Simulation summary

crystal  system  method  remark  result
AbbA BaC-stacked antiparallel bilayer of CdI₂-type ZnBr₂ on GaSe  site letters run upward, cations lowercase and anions uppercase, layers constrained to equal in-plane lattice constants  DFT-LDA  not checked against measurements  VBM relative to the vacuum level above -5.895 eV; E_CBM w.r.t. the vacuum above the top surface -3.900 eV
a bilayer of H-WSTe (S-W-Te from the bottom) on H-WSTe (Te-W-S from the bottom) in AbA CbC stacking  sites lettered from the bottom, anions in capitals  rev-vdW-DF2  not checked against measurements  VBM relative to the vacuum level above -3.757 eV; E_CBM w.r.t. the vacuum above the top surface -3.357 eV
AbC BcA-stacked SnSSe/SnS₂ heterobilayer with SnSSe on top, ordered S-Sn-Se from the bottom  site letters run upward, cations lowercase and anions uppercase, layers constrained to equal in-plane lattice constants  r²SCAN+rVV10  not checked against measurements  Γ-point valence band edge referenced to the upper vacuum level -6.235 eV; layer-resolved VBM weight (layer 1, numbered bottom to top) 0.00 %; layer-resolved VBM weight (layer 2, numbered bottom to top) 100 %; E_CBM(M) − E_vac (top side) -5.163 eV; layer-projected weight of the conduction band minimum (CBM) on layer 1 from the bottom 38 %; layer-projected weight of the conduction band minimum (CBM) on layer 2 from the bottom 62 %
bilayer of GaSe-type GaInS2 (S-In-Ga-S from the bottom) on SnSe2 in AbC AbbA stacking  site letters run upward, cations lowercase and anions uppercase, layers constrained to equal in-plane lattice constants  r²SCAN+rVV10  not checked against measurements  valence band edge position E_V relative to E_vac above the slab (at 0.24 of the path from Γ to M) -5.866 eV; layer-resolved VBM weight (layer 1, numbered bottom to top) 100 %; layer-resolved VBM weight (layer 2, numbered bottom to top) 0.00 %; E_CBM(M) − E_vac (top side) -4.828 eV; layer-projected weight of the conduction band minimum (CBM) on layer 1 from the bottom 97 %; layer-projected weight of the conduction band minimum (CBM) on layer 2 from the bottom 3 %
bilayer of GaSe-type Ga2SSe (S-Ga-Ga-Se from the bottom) on PtSe2 in AbC AbbA stacking  site letters run upward, cations lowercase and anions uppercase, layers constrained to equal in-plane lattice constants  optB86b-vdW  not checked against measurements  VBM relative to the vacuum level above -5.283 eV; E_CBM w.r.t. the vacuum above the top surface -4.059 eV
vdW bilayer of In₂Te₃ with α-In₂Se₃-type layers stacked AbBcA BaCcB and their four-coordinate sides pointing away from each other  atomic planes listed from the bottom, A/B/C for anions and a/b/c for cations  HSE06 on r²SCAN+rVV10 geometries  not checked against measurements; a layer's own planes slip at some shifts, so it may keep its form only by symmetry  valence band edge position E_V relative to E_vac above the slab (at 0.33 of the path from Γ to M) -4.851 eV; layer-resolved VBM weight (layer 1, numbered bottom to top) 62 %; layer-resolved VBM weight (layer 2, numbered bottom to top) 38 %; zone-center conduction-band minimum (CBM) measured from the upper-surface vacuum level -3.785 eV; layer-projected weight of the conduction band minimum (CBM) on layer 1 from the bottom 46 %; layer-projected weight of the conduction band minimum (CBM) on layer 2 from the bottom 54 %
a bilayer of H-MoSeTe (Se-Mo-Te from the bottom) in AbA CaC stacking  sites lettered from the bottom, anions in capitals  DFT-LDA  not checked against measurements  VBM relative to the vacuum level above -4.444 eV; E_CBM w.r.t. the vacuum above the top surface -3.680 eV
bilayer of GaSe-type GaInSe2 (Se-In-Ga-Se from the bottom) on SnSe2 in AbC AbbA stacking  site letters run upward, cations lowercase and anions uppercase, layers constrained to equal in-plane lattice constants  r²SCAN+rVV10  not checked against measurements  E_VBM relative to the top-surface vacuum level, at k = Γ + 0.25(K − Γ) -5.911 eV; layer-resolved VBM weight (layer 1, numbered bottom to top) 23 %; layer-resolved VBM weight (layer 2, numbered bottom to top) 77 %; E_CBM(M) − E_vac (top side) -4.963 eV; layer-projected weight of the conduction band minimum (CBM) on layer 1 from the bottom 97 %; layer-projected weight of the conduction band minimum (CBM) on layer 2 from the bottom 3 %